Relaxed structures from a DFT study of an O vacancy in amorphous In-Ga-Zn oxide (In:Ga:Zn = 3:2:1)

They can include metastable forms and reference structures, such as a clean host or a free molecule. Learned potentials proposed many of the starting structures, and made any amorphous part.

A periodic cell (Ga24In36O101Zn12, charge +2), relaxed in r2SCAN:
173
Lattice="13.0751 0 0 0 13.0751 0 0 0 13.0751" pbc="T T T"
O 9.975 2.942 0.007
O 8.623 9.427 0.025
O 6.448 2.95 0.161
In 9.873 4.952 0.401
Zn 0.074 7.266 0.422
O 11.47 0.327 0.527
In 7.913 7.444 0.495
In 12.322 2.105 0.639
O 1.131 0.956 0.693
In 8.218 2.018 0.719
Zn 2.468 2.657 0.686
O 10.012 6.932 0.83
O 1.324 11.346 0.816
O 4.246 6.057 0.884
O 7.659 5.424 0.961
O 6.037 8.556 0.971
O 10.68 10.993 1.033
In 7.11 12.231 1.055
O 0.478 3.67 1.151
In 5.756 4.532 1.323
O 3.195 9.033 1.338
O 3.561 0.011 1.466
Ga 4.524 7.716 1.639
In 12.641 10.49 1.578
Ga 9.349 9.868 1.735
O 8.934 0.341 1.831
O 6.487 0.85 2.099
O 3.931 3.188 2.07
Ga 1.77 12.882 2.081
Zn 4.669 1.332 2.325
O 0.383 6.775 2.25
O 10.93 4.825 2.392
O 7.856 10.87 2.367
O 8.552 8.257 2.517
In 10.834 12.865 2.459
O 8.518 2.957 2.646
Ga 3.353 10.292 2.727
In 13.005 4.822 2.81
O 11.756 1.916 2.897
O 12.811 12.271 2.885
In 10.031 6.732 3.025
O 5.125 10.642 3.021
In 6.697 9.157 3.083
O 5.355 7.55 3.32
Zn 10.315 3.249 3.357
O 2.329 11.639 3.438
O 1.592 1.202 3.474
O 5.685 4.694 3.469
O 13.004 9.555 3.475
O 10.171 10.243 3.501
In 8.01 1.054 3.643
O 1.745 4.396 3.707
In 1.208 7.839 3.734
Ga 3.597 4.161 3.763
Zn 7.603 4.276 3.792
O 2.894 8.997 3.99
Ga 12.959 1.404 4.18
Zn 8.625 11.286 4.23
O 4.644 0.641 4.334
O 8.814 5.665 4.3
O 9.819 12.944 4.347
Ga 11.374 9.371 4.515
Ga 5.425 6.254 4.643
Ga 2.906 1.176 4.735
O 11.235 7.566 4.651
In 0.586 11.405 4.658
In 5.466 11.762 4.701
O 7.324 2.575 4.991
O 12.278 4.958 5.019
O 3.729 5.675 4.992
O 7.246 9.975 4.953
O 7.259 12.697 5.056
O 3.586 2.872 5.17
O 10.227 2.762 5.259
O 12.679 0.083 5.522
Zn 1.268 4.266 5.518
O 0.158 2.581 5.655
O 1.268 7.349 5.686
Ga 3.014 9.497 5.744
In 5.458 2.091 5.837
O 11.844 10.585 5.855
Ga 11.638 3.561 6.097
O 6.562 6.238 6.05
O 4.241 10.927 6.141
O 2.288 0.323 6.211
O 1.507 10.392 6.246
In 10.736 12.545 6.178
Ga 8.655 2.73 6.308
In 8.686 6.353 6.26
In 12.461 6.598 6.357
O 3.999 8.26 6.629
Ga 8.047 9.771 6.607
O 9.074 8.336 6.833
In 2.935 6.433 6.937
Zn 0.69 1.107 6.966
O 8.591 4.364 7.024
O 9.178 11.274 6.953
O 5.518 0.331 7.223
O 8.866 1.156 7.211
O 1.117 5.166 7.198
In 7.469 12.586 7.272
O 6.127 3.022 7.537
O 10.556 6.293 7.593
In 13.034 10.146 7.618
In 3.519 12.437 7.553
Zn 6.287 5.019 7.671
O 6.774 10.555 7.684
O 11.507 3.759 7.897
O 12.745 8.044 7.904
In 5.024 9.547 7.904
O 4.384 5.382 8.073
O 11.03 12.991 8.227
In 10.51 8.174 8.526
O 0.507 1.8 8.7
In 0.346 3.937 8.769
O 0.841 11.75 8.771
In 9.563 4.69 8.86
O 7.676 5.902 8.885
O 11.373 10.092 8.904
O 3.588 10.781 8.854
O 3.513 0.833 9.012
Ga 9.639 1.087 9.025
In 5.427 1.683 8.982
O 2.633 7.429 8.951
Zn 9.894 11.355 8.972
O 5.609 8.089 9.278
O 8.33 12.741 9.338
O 2.26 3.814 9.629
Ga 3.903 4.631 9.649
In 12.587 0.175 9.736
O 9.323 2.771 9.654
In 0.743 7.458 9.701
O 8.811 8.516 9.729
Ga 7.287 7.397 9.812
Ga 2.089 10.943 9.898
Ga 4.035 7.615 10.132
O 5.01 3.299 10.22
O 0.026 5.518 10.16
In 2.366 1.905 10.327
O 11.68 7.819 10.507
O 1.067 9.455 10.484
O 10.722 0.784 10.657
O 5.862 0.599 10.802
O 7.077 10.648 10.892
Ga 7.265 12.492 10.882
O 10.069 5.102 10.951
O 4.109 5.966 10.972
O 9.998 10.765 10.993
O 0.994 0.655 11.086
Ga 11.566 6.076 11.075
In 12.017 9.818 11.106
Zn 10.588 2.822 11.159
Ga 8.578 9.574 11.253
O 3.919 8.901 11.476
O 7.095 7.871 11.603
O 2.519 11.505 11.635
O 12.466 11.776 11.581
O 12.485 3.028 11.718
Zn 5.358 2.381 11.844
O 3.521 1.707 12.182
In 5.762 9.551 12.162
In 10.352 12.43 12.233
Ga 0.424 4.39 12.41
O 1.758 7.218 12.35
O 8.219 13.023 12.414
O 2.258 4.284 12.467
Ga 3.058 5.927 12.504
In 2.094 9.382 12.547
Ga 0.873 12.558 12.473
In 4.011 12.78 12.508
O 12.232 5.718 12.768
O 5.542 11.502 12.974
O 12.955 9.142 13.052

A periodic cell (Ga24In36O101Zn12, charge +2), relaxed in HSE06:
173
Lattice="13.0751 0 0 0 13.0751 0 0 0 13.0751" pbc="T T T"
O 8.678 9.417 0.021
O 10.029 2.983 0.065
O 6.44 2.939 0.174
O 11.696 0.323 0.392
In 9.951 5.018 0.403
Zn 0.08 7.277 0.45
In 7.923 7.467 0.485
Zn 2.556 2.605 0.67
O 1.206 11.634 0.747
O 1.085 1.217 0.806
In 8.227 2.119 0.766
In 12.18 2.261 0.783
O 7.689 5.439 0.886
O 4.292 6.064 0.87
O 10.021 6.976 0.879
O 6.041 8.587 0.941
O 10.708 11.057 1.042
In 7.092 12.263 0.996
O 0.282 3.841 1.238
In 5.795 4.561 1.306
O 3.197 9.065 1.323
O 3.503 0.106 1.531
In 12.696 10.524 1.546
Ga 4.531 7.739 1.603
Ga 9.348 9.898 1.713
O 9.023 0.439 1.764
O 6.539 0.842 2.115
O 3.959 3.201 2.095
Ga 1.713 12.971 2.1
O 0.39 6.835 2.291
O 7.86 10.926 2.317
Zn 4.721 1.349 2.357
O 10.896 4.878 2.445
In 10.847 12.863 2.424
O 8.513 8.286 2.504
O 8.523 2.975 2.688
Ga 3.351 10.293 2.735
O 11.699 1.895 2.934
In 12.973 4.935 2.918
O 12.775 12.296 2.898
In 9.972 6.77 3.05
In 6.683 9.196 3.041
O 5.114 10.671 3.018
O 5.352 7.582 3.291
Zn 10.304 3.312 3.422
O 5.732 4.731 3.43
O 12.997 9.591 3.443
O 2.26 11.612 3.37
O 10.151 10.225 3.469
In 8.06 1.048 3.634
O 1.56 1.182 3.559
O 1.712 4.358 3.74
Ga 3.562 4.154 3.762
Zn 7.599 4.284 3.838
In 1.201 7.904 3.763
O 2.904 9.01 4.004
Ga 12.923 1.409 4.221
Zn 8.622 11.285 4.21
O 4.638 0.631 4.345
O 8.803 5.687 4.335
O 9.829 12.933 4.318
Ga 11.373 9.386 4.478
Ga 5.43 6.263 4.596
O 11.247 7.585 4.619
In 0.572 11.418 4.643
In 5.489 11.769 4.698
Ga 2.909 1.173 4.773
O 7.231 9.987 4.915
O 7.339 2.55 4.993
O 3.744 5.666 4.963
O 7.27 12.706 5.038
O 12.25 4.942 5.065
O 3.613 2.863 5.164
O 10.229 2.753 5.299
O 12.671 0.07 5.541
Zn 1.258 4.245 5.554
O 0.129 2.565 5.703
O 1.244 7.25 5.653
Ga 3.037 9.541 5.748
In 5.476 2.079 5.817
O 11.833 10.587 5.824
O 6.535 6.222 6.035
O 4.244 10.958 6.12
Ga 11.625 3.548 6.157
O 1.47 10.354 6.193
In 10.73 12.525 6.166
O 2.311 0.33 6.259
Ga 8.641 2.718 6.33
In 8.646 6.338 6.296
In 12.422 6.603 6.336
O 3.974 8.275 6.635
Ga 8.025 9.763 6.568
O 9.037 8.323 6.81
In 2.941 6.421 6.921
O 9.161 11.264 6.89
Zn 0.69 1.082 7
O 8.634 4.353 7.034
O 5.553 0.342 7.207
O 8.85 1.151 7.233
O 1.158 5.129 7.231
In 7.484 12.573 7.262
O 6.129 3.04 7.494
O 10.546 6.302 7.588
In 13.02 10.155 7.589
O 6.751 10.542 7.643
In 3.579 12.451 7.567
Zn 6.239 5.034 7.673
O 12.731 8.06 7.837
O 11.54 3.768 7.946
In 5.017 9.525 7.922
O 4.337 5.347 8.096
O 11.046 12.982 8.208
In 10.486 8.178 8.499
O 0.514 1.746 8.761
In 0.382 3.907 8.793
O 3.561 10.758 8.796
O 0.835 11.7 8.781
In 9.562 4.675 8.876
O 7.677 5.891 8.874
O 2.645 7.403 8.935
O 11.363 10.076 8.858
O 3.563 0.838 9.013
Ga 9.667 1.066 9.026
In 5.466 1.721 8.95
Zn 9.902 11.333 8.969
O 5.613 8.034 9.241
O 8.394 12.679 9.309
In 0.728 7.452 9.579
O 9.37 2.753 9.659
O 2.243 3.723 9.717
Ga 3.877 4.551 9.66
O 8.795 8.527 9.681
In 12.607 0.106 9.75
Ga 7.301 7.395 9.795
Ga 2.09 10.903 9.909
O 0.033 5.548 10.085
Ga 4.062 7.507 10.102
O 5.031 3.278 10.233
In 2.37 1.801 10.36
O 1.042 9.392 10.429
O 11.662 7.824 10.456
O 6.064 0.7 10.673
O 10.745 0.768 10.659
Ga 7.31 12.479 10.842
O 10.097 5.102 10.938
O 7.062 10.646 10.9
O 4.069 5.88 10.97
Ga 11.594 6.081 11.014
O 9.99 10.709 10.987
O 1.098 0.435 11.124
In 12.028 9.796 11.075
Zn 10.633 2.806 11.164
Ga 8.554 9.544 11.243
O 3.997 8.694 11.517
O 12.371 11.761 11.521
O 7.148 7.921 11.582
O 2.734 11.169 11.613
Zn 5.413 2.257 11.817
O 12.507 3.022 11.784
In 5.727 9.595 12.149
O 3.569 1.586 12.168
In 10.338 12.394 12.215
O 1.771 7.158 12.43
O 8.252 12.952 12.397
Ga 0.405 4.396 12.509
Ga 3.072 5.879 12.528
In 2.144 9.268 12.458
O 2.235 4.253 12.583
In 3.749 12.637 12.636
O 12.216 5.768 12.721
Ga 0.384 12.879 12.68
O 5.493 11.556 12.957
O 13.032 9.175 13.053
